## amorphous SiO2 surface with 4.1 OH groups per nm², band of the Hf-N stretch of N bonded to two C and Hf (mixed with the rock of CH3 bonded to N; symmetric N-C stretch of CH3 bonded to N; one mode per cell) at the reacting site before the step O-H* + (O)2Hf(C5H5)(NMe2)* → (O)3Hf(C5H5)* + HNMe2 (earlier: HfCp(NMe2)3 binds at O-H and loses NMe2 as HNMe2, then the grafted group loses NMe2 as HNMe2 to another O-H), simulation cell of 1.5 nm²
PBEsol results
remark: not checked against measurements; one small patch, and a learned potential made the glass
integrated IR absorption intensity per cell, polarised along the surface normal: 0.6 km/mol